vdW-DF gives Ba3FeNb2O9 (P-3m1) (remark: doubtful: it includes the strain energy of another functional's geometry) a ΔEf of -3.03 eV per atom. r2SCAN meta-GGA predicts that rhombohedral In₃Al₂N₃As₂ (No. 160) has a ΔEf of -0.22 eV per atom. MS0 gives orthorhombic Bi₂Se₅ (No. 43) (remark: doubtful: it includes the strain energy of another functional's geometry) a ΔEf of -0.10 eV per atom. rVV10 gives monoclinic Si₂STe₃ (No. 8) a volume of 32.9 Å3/atom. DFT (PBEsol) gives Fe2CoIr6 (P-31m) (+4.5% biaxial strain in the (0001) plane) an electronic DOS in a window of about ±0.2 eV centered on the Fermi energy of 1.067 states/eV per atom, a DOS spin polarization near EF of -10.51 %, a maximum site-projected spin moment of 2.697 μ_B, a strain energy of 101.5 meV atom⁻¹ and a ⟨σ∥⟩ (tension positive) of 24.36 GPa. DFT (PBEsol) gives cubic LiPd₂H (No. 227) a lowest ω_opt(Γ) (< 0 if imaginary) of -38.56 cm^-1. r²SCAN+rVV10 predicts that monoclinic Sn₂PtS₃Se₃ (No. 8) ((001) biaxial strain, ε = +1%) (remark: without LO-TO splitting) has a highest-frequency Γ mode without LO–TO splitting of 325 cm^-1. r2SCAN meta-GGA predicts that Ni2PdS4 (Cmmm) (at 6 GPa) has a lattice constant a of 6.516 Å, a b-axis length of 9.360 Å, a lattice parameter c of 3.378 Å, a density of 5.674 g/cm^3, a mean nearest-neighbour (NN) spacing of 2.343 Å and a minimum first-shell distance around S of 2.340 Å.